First-principles data

r2SCAN with HSE06 band edges gives the O vacancy in ordered In0.25Ga1.75O3 (P-1) (site 2i at 0.06 0.27 0.04, in the growth that favours it most) (remark: further charges may be stable) a formation energy with Fermi level at valence band top (charge +2) of -3.78 eV, a formation energy with Fermi level at valence band top (charge +1) of -1.01 eV and a formation energy with Fermi level at valence band top (charge 0) of 1.26 eV. r2SCAN+rVV10 with HSE06 band edges gives F on N's site in PNF2 (Cmc21) (remark: further charges may be stable) a transition level above valence band (+1/0) of 1.64 eV and a transition level below conduction band (+1/0) of 6.02 eV.